DFT results

Crystal	Space group	Case	Functional	Calculated electronic band gap [eV]
PbGe<sub>6</sub>Si	P3m1	-	HISS	0.00
CsMgTlF<sub>4</sub>	I4mm	-	LDA (VWN)	4.17
Ba<sub>2</sub>TiGeO<sub>6</sub>	Fm-3m	-	M06-2X	7.77
CdSiPBi	I2<sub>1</sub>2<sub>1</sub>2<sub>1</sub>	-1.2% [010] uniaxial strain	CAM-B3LYP	2.70
Ag<sub>3</sub>InSb<sub>2</sub>	I4/mmm	-	DFT-r2SCAN	0.00
La<sub>2</sub>ScAg<sub>3</sub>	P4/mmm	lattice parameters set to Ca<sub>2</sub>ScAg<sub>3</sub> values	r2SCAN+D3(BJ)+SOC	0.00
Cd3SeTe2	I-4m2	-	HSE06@PBE	1.27
CuIn<sub>2</sub>PSe<sub>2</sub>	I-4m2	-	DFT-HSE06	0.81